[vdW-DF3-opt1] WNb2Ge2 [P4/mbm, tetragonal]: density of states within about 0.4 eV of the Fermi level = 0.621 states/eV per atom
[HSE03] Mo2TiZr3N6 [C2/m, monoclinic], (110) surface, 8.9 Å slab: density of states within about 0.2 eV of the Fermi level = 0.231 states/eV per atom
[r2SCAN meta-GGA] Mn2PbO6 [P-31m, trigonal] (remark: not the ground state): bulk modulus = 186 GPa
[MACE-MPA-0 (machine-learned potential)] Ag3Pd5 [Fmmm, orthorhombic]: volume = 16.4 Å³ per atom
[DFT (PBEsol)] cubic pyrochlore Ta2Ca2O7, Fe_{Ca}, 1 of 8 replaced: computed widest gap near the Fermi level = 1.602 eV, computed gap between filled and empty levels = 0.147 eV
[HSE06 hybrid DFT] TaMnCo2 [Fm-3m], (110) surface, 4.2 Å film: net moment = 1.50 μB per atom
[HSE06 hybrid DFT] GaZn2Sc [P4/mmm, tetragonal], Ge_{Ga}, 12.5% Ge doping: density of states within about 0.4 eV of the Fermi level = 0.409 states/eV per atom
[r2SCAN meta-GGA] GaRu3Ti2 [P4/mmm, tetragonal], (110) surface, 8.6 Å slab: density of states within about 0.2 eV of the Fermi level = 0.673 states/eV per atom
[r2SCAN meta-GGA] Al2NbSr3O9 [P-3m1, trigonal]: lattice constant a = 5.456 Å, lattice constant c = 6.716 Å
[HSE06 hybrid DFT] BeCd4Te5 [I-4]: computed widest gap near the Fermi level = 1.918 eV, computed gap between filled and empty levels = 1.918 eV
[r2SCAN+SOC] Al2GaRu3 [Cmmm, orthorhombic], (010) surface, 6.3 Å slab: density of states within about 0.2 eV of the Fermi level = 0.865 states/eV per atom
[r2SCAN meta-GGA] CuCo5Pt2 [Cmmm, orthorhombic]: volume = 12.2 Å³ per atom
[r2SCAN meta-GGA] Ni9W4 [R-3m, rhombohedral], neutral V_{Ni} (6-fold site), supercell of 52 atoms, under nickel-rich conditions: defect formation energy = 1.48 eV
[HSE06 hybrid DFT] In3Cu2Au3Pd [P-62m, hexagonal], (10-10) surface, 6.6 Å slab (remark: doubtful: it includes the strain energy of another functional's geometry): surface energy = 1.00 J/m²
[DFT (PBEsol)] pilsenite (Bi4Te3), Pb_{Bi} (6-fold site), 1 of 16 replaced: substitution energy = -0.18 eV
[r2SCAN meta-GGA] Zr2ZnN [P63/mmc], neutral N vacancy, 32-atom cell: density of states within about 0.4 eV of the Fermi level = 0.501 states/eV per atom
[HSE06+D3(BJ)] ThNAt [P4/nmm, tetragonal], 2D sheet, layer count 3: computed band gap = 3.59 eV
[r2SCAN+D3(BJ)] ZrSnS2Te2 [P3m1], In substituting for Sn (next to 6 S), 1 in 8: density of states within about 0.4 eV of the Fermi level = 0.268 states/eV per atom
[N12] W2NbC3 [P-6m2, hexagonal], S_{C} (next to 6 W), 1 of 12 replaced: density of states within about 0.4 eV of the Fermi level = 0.316 states/eV per atom
[HSE06 hybrid DFT] Ca2Ru4B2Sn3Si [I4mm, tetragonal]: computed band gap = 0.00 eV
[DFT (PBEsol)] Al6CuPd5 [P2/m, monoclinic], neutral Pd_{Al} (8-fold site), vs. pure elements, 24 atoms/cell: defect formation energy = 0.32 eV
[r2SCAN meta-GGA] InRu3Ta2 [P4/mmm, tetragonal], neutral V_{In}, 24-atom host supercell: density of states within about 0.4 eV of the Fermi level = 0.568 states/eV per atom
[HSEsol] Al2Au3 [Pnma, orthorhombic], (100) surface, 11.9 Å slab (remark: doubtful: it includes the strain energy of another functional's geometry): surface energy = 1.49 J/m²
[r2SCAN meta-GGA] NaCl-type BaPo, (110) surface, 5.0 Å slab: ionization potential = 4.49 eV